{"formula": "cubic Li3Sb", "case": "fixed Li3Bi cell", "xc": "LDA", "isotropic shear modulus μ (Hill approximation) [GPa]": 25.61, "Hill Young's modulus EH [GPa]": 58.62, "elastic tensor component C11 [GPa]": 41.11, "elastic tensor component C12 [GPa]": 20.65, "elastic tensor component C44 [GPa]": 46.51}
{"formula": "monoclinic C2Ge2PbSi3", "sg": "Pm", "xc": "SevenNet-l3i5 (machine-learned potential)", "remark": "doubtful: it relaxed to a cell whose proportions differ from the given one's by over 8%", "isotropic shear modulus μ (Hill approximation) [GPa]": 35.08, "Hill Young's modulus EH [GPa]": 94.33, "Poisson's ratio (Hill)": 0.344, "vL (polycrystal) [km/s]": 5.220, "transverse acoustic velocity vT in polycrystalline form [km/s]": 2.543, "Debye temperature derived from elastic moduli [K]": 326.8}
{"formula": "tetragonal Cs2I6PbSn", "sg": "P4/m", "xc": "PET-OMat-S (machine-learned potential)", "isotropic shear modulus μ (Hill approximation) [GPa]": 6.13, "Hill Young's modulus EH [GPa]": 16.18, "elastic tensor component C11 [GPa]": 19.42, "elastic tensor component C12 [GPa]": 12.85, "elastic tensor component C13 [GPa]": 9.38, "elastic tensor component C33 [GPa]": 35.41}
{"formula": "Au", "xc": "MACE-MPA-0 (machine-learned potential)", "isotropic shear modulus μ (Hill approximation) [GPa]": 19.48, "Hill Young's modulus EH [GPa]": 55.75, "elastic tensor component C11 [GPa]": 151.0, "elastic tensor component C12 [GPa]": 127.2, "elastic tensor component C44 [GPa]": 27.16, "experimental value": "shear modulus = 27 GPa (fcc), Young's modulus = 78 GPa (isotropic), C11 = 186 GPa (single crystal, 298 K, adiabatic), C12 = 157 GPa (fcc), C44 = 43.6 GPa (single crystal, 298 K)"}
{"formula": "rhombohedral CMoNZr", "sg": "R3m", "xc": "PET-OMAD-S (machine-learned potential)", "isotropic shear modulus μ (Hill approximation) [GPa]": 145.0, "Hill Young's modulus EH [GPa]": 366.7, "elastic tensor component C11 [GPa]": 447.6, "elastic tensor component C12 [GPa]": 169.3, "elastic tensor component C13 [GPa]": 174.8, "elastic tensor component C33 [GPa]": 403.8}
{"formula": "trigonal CGe5Sn2", "sg": "P3m1", "xc": "MACE-MPA-0 (machine-learned potential)", "isotropic shear modulus μ (Hill approximation) [GPa]": 31.22, "Hill Young's modulus EH [GPa]": 80.63, "elastic tensor component C11 [GPa]": 103.2, "elastic tensor component C12 [GPa]": 43.48, "elastic tensor component C13 [GPa]": 41.05, "elastic tensor component C33 [GPa]": 123.6}
{"formula": "Sr2SnRuO6", "sg": "C2/m", "xc": "MACE-MPA-0 (machine-learned potential)", "isotropic shear modulus μ (Hill approximation) [GPa]": 46.69, "Hill Young's modulus EH [GPa]": 126.1, "Poisson's ratio (Hill)": 0.351, "vL (polycrystal) [km/s]": 5.749, "transverse acoustic velocity vT in polycrystalline form [km/s]": 2.756, "Debye temperature derived from elastic moduli [K]": 389.8}
{"formula": "tetragonal Cd2N2Zn", "sg": "I4/mmm", "xc": "MACE-MPA-0 (machine-learned potential)", "isotropic shear modulus μ (Hill approximation) [GPa]": 25.14, "Hill Young's modulus EH [GPa]": 69.82, "elastic tensor component C11 [GPa]": 172.6, "elastic tensor component C12 [GPa]": 88.26, "elastic tensor component C13 [GPa]": 57.03, "elastic tensor component C33 [GPa]": 190.1}
{"formula": "cubic Ca6O2PbSn", "sg": "Fm-3m", "xc": "SevenNet-0 (machine-learned potential)", "isotropic shear modulus μ (Hill approximation) [GPa]": 28.03, "Hill Young's modulus EH [GPa]": 70.65, "elastic tensor component C11 [GPa]": 77.71, "elastic tensor component C12 [GPa]": 34.90, "elastic tensor component C44 [GPa]": 33.56, "Poisson's ratio (Hill)": 0.261}
{"formula": "Mg4SSeTe2", "sg": "Cm", "xc": "PET-OMAD-S (machine-learned potential)", "isotropic shear modulus μ (Hill approximation) [GPa]": 12.57, "Hill Young's modulus EH [GPa]": 34.19, "highest Γ-point phonon frequency of the simulation cell [1/cm]": 318.4, "energy per atom referenced to the Pm-ordered phase with 46% unlike pairs [meV/atom]": -7.083, "Poisson's ratio (Hill)": 0.360, "vL (polycrystal) [km/s]": 4.124}
{"formula": "MgZnSe2", "sg": "P3m1", "xc": "PET-OMAD-S+D3(BJ) (machine-learned potential)", "isotropic shear modulus μ (Hill approximation) [GPa]": 16.43, "Hill Young's modulus EH [GPa]": 44.90, "elastic tensor component C11 [GPa]": 80.23, "elastic tensor component C12 [GPa]": 46.72, "elastic tensor component C13 [GPa]": 38.54, "elastic tensor component C33 [GPa]": 97.13}
{"formula": "rhombohedral SSeSn", "sg": "R3m", "xc": "GGA-PBE", "isotropic shear modulus μ (Hill approximation) [GPa]": 21.63, "Hill Young's modulus EH [GPa]": 53.54, "elastic tensor component C11 [GPa]": 67.25, "elastic tensor component C12 [GPa]": 20.03, "elastic tensor component C13 [GPa]": 15.25}